DFT results

C interstitial near the nitrided SiO2/4H-SiC interface on the polar (0001) and (000-1) faces, 1.8 Å into the amorphous SiO2 from interface 1, the Si face, (0001), of 4H-SiC against nitrided SiO2, bonded to 1 C + 1 H at charge +2, bonded to 1 C + 2 Si at charge -2 by HSE06 (remark: one site in one model; a metastable level; its rebonding leaves an atom further out short of a bond; the defect moves or rebonds away from this site; not converged with the cell's size; this method missed its lab check) => Et − Ev (+2/+1), 4H-SiC 0.67 eV, depth of the +2/+1 charge transition level below the conduction band edge of 4H-SiC 2.46 eV, +2/+1 trap level above the valence band edge of amorphous SiO2 3.22 eV, CTL (+2/+1) depth below the a-SiO2 CBM 4.26 eV